- Pb4Ga2NbVO12 (space group I4/mmm): DFT-PBEsol (remark: doubtful: the cell and its end members may not have kept one structure) mixing energy relative to Pb2GaNbO6 and Pb2GaVO6 in the P4/mmm structure -0.353 meV/atom